Task: estimate the r2SCAN+rVV10 result for calcium pyroniobate in Cmc21.
Answer: electron effective mass 1.41 m_e

Task: estimate the LDA result for BaSc2HfO6 in R3.
Answer: electron effective mass 1.74 m_e